{"compound": "Zn3AsTe2", "space_group": "Cmc21", "method": "r2SCAN+rVV10", "formation energy [eV/atom]": -0.32}
{"compound": "ZrMnSi", "space_group": "P4/nmm, #129", "method": "r2SCAN", "magnetic moment [μB/atom]": 0.00}
{"compound": "Mg2MnN2", "space_group": "C2/m, #12", "method": "r2SCAN+rVV10", "largest atomic moment [μB]": 2.93, "magnetisation [T]": 0.00, "lead of parallel spins over the best other order [meV per magnetic atom]": -186}
{"compound": "BaSrTi2Si2O10", "space_group": "Pc, #7", "system": "(100)-oriented surface", "method": "r2SCAN", "surface energy [J/m2]": 0.42}